Simulation summary

At the PET-MAD-S 1.6+D3(BJ) (machine-learned potential) level, Al3PAs2 (Cc) shows a volume per atom of 21.8 Å^3/atom.
At the GGA-PBEsol level, ordered CdS0.6Se0.4 (R3m) (-1% biaxial strain in the (11-20) plane) shows an a of 4.169 Å, a lattice parameter c of 50.87 Å, a D_calc of 5.254 g/cm3, an average nearest-neighbor distance ⟨d_NN⟩ of 2.534 Å, a minimum first-shell distance around Se of 2.597 Å and a distance from Se to its farthest first-shell neighbor of 2.625 Å.
At the LDA (VWN) level, Heusler Co2MnSb shows a net spin moment of 1.46 μ_B/atom.
At the LAK level, Au3Pb (Pmmn) shows an electronic density of states near the Fermi level (within about 0.2 eV) of 0.276 states/eV per atom.
According to PW91, infinite-layer CaCuO2 has a calculated band gap E_g of 0.00 eV. In experiments on it, the band gap is 1.5 eV.
At the GGA-PBEsol level, Ta3Nb5N8 (P3m1) (-1.5% biaxial strain in the (0001) plane) shows a volume per atom of 10.4 Å^3/atom.
At the optB88-vdW level, SnWS4 (Cm) shows an electronic density of states near the Fermi level (within about 0.2 eV) of 0.340 states/eV per atom.
At the GGA-PBEsol level, Ba2SnTiO6 (Amm2) shows an a of 8.060 Å, a b-axis length of 5.790 Å, a lattice parameter c of 5.815 Å, a D_calc of 6.574 g/cm3, an average nearest-neighbor distance ⟨d_NN⟩ of 2.125 Å and a minimum first-shell distance around Ba of 2.815 Å.
According to rev-vdW-DF2, AlB4N5 (Cm) (remark: doubtful) has a hole effective mass (harmonic mean over directions) of 1.092 m₀.
According to GGA-PBEsol, Ta2S5 (Pmm2) has an electronic density of states near the Fermi level (within about 0.4 eV) of 0.316 states/eV per atom.
At the GGA-PBEsol level, LaAgTi2O6 (P4/mmm) (+3.6% biaxial strain in the (001) plane, other dimensions held) (remark: doubtful) shows a hole effective mass (harmonic mean over directions) of 1.597 m₀.
According to PET-OMAD-S (machine-learned potential), Al2NP (P3m1) has a lowest optical-branch frequency at the BZ center (negative for an imaginary mode) of 142.8 cm⁻¹.